Computed values

Task: estimate the HSE06+D3 result for a sheet of Mo3S5Te (Cm) (2 layers).
Answer: computed E_g 1.4 eV

Task: estimate the DFT-HSE06 result for V_Au^{×} in Au2In6Sn (No. 164) (36-atom supercell, referenced to the pure elements) (remark: doubtful: it includes the strain energy of another functional's geometry).
Answer: ΔE_f 1.3 eV

Q: What does DFT-PBEsol give for BaCuSi (No. 129)?
A: The minimum optical phonon frequency ω_min at the Γ point (imaginary modes negative) is 40.39 1/cm.

Q: What does DFT-r2SCAN give for LiAuHg4In2S8 (No. 6)?
A: The electron band mass is 0.22 mₑ.

Task: estimate the DFT-PBEsol result for Si_Sn in SnS2 (No. 227) (12.5% Si doping).
Answer: computed maximum gap around the Fermi energy 0.842 eV and computed gap between the highest occupied and lowest unoccupied levels 0.842 eV
In experiments on undoped SnS2 (hexagonal, P-3m1), the band gap is 2.3 eV.

Task: estimate the DFT-HSE06 result for Mg2ScWO6 (No. 146) (remark: doubtful: the cells may be in different spin or electronic states, so their differences needn't come from the stated change).
Answer: electronic DOS in a window of about ±0.4 eV centered on the Fermi energy 0.427 states/eV per atom

Task: estimate the DFT-HSE06 result for Ir4Pd5 (No. 139).
Answer: electronic DOS in a window of about ±0.4 eV centered on the Fermi energy 0.955 states/eV per atom

Q: What does N12 give for Hg_Ga (site 1 of 3) in Sr2Au3CuGa4 (No. 21) (1 of 12 replaced)?
A: The electronic DOS in a window of about ±0.4 eV centered on the Fermi energy is 0.448 states/eV per atom.

Task: estimate the DFT-PBEsol result for Cd4ZnS5 (No. 44).
Answer: aggregate shear-wave velocity V_S 2.047 km s⁻¹ and Debye characteristic temperature from elastic data 239.2 K

Task: estimate the DFT-PBEsol result for V_Nb^{×} in SrNb6Sn6 (No. 191) (26 atoms/cell).
Answer: electronic DOS in a window of about ±0.4 eV centered on the Fermi energy 0.716 states/eV per atom

Task: estimate the DFT-r2SCAN result for the ScNi8P2 (001) surface (No. 12) (t_film = 13.4 Å).
Answer: surface energy 2.0 J/m²

Task: estimate the DFT-r2SCAN result for the SrSnTeO6 (11-20) surface (No. 149) (t_film = 10.7 Å).
Answer: surface energy 1.3 J/m²